Calculated properties

We ran AM05 on Zr$_3$Mo$_3$C$_4$ (space group C2) and found that its mean atomic volume is 13.0 Å^3/atom. We ran PET-MAD-S 1.6+D3(BJ) (machine-learned potential) on Mg2Cd2HgSeTe4 (space group Cm) (-1% biaxial strain in the (010) plane) and found that its lowest zone-center optical phonon frequency (negative if imaginary) is 23.13 cm-1.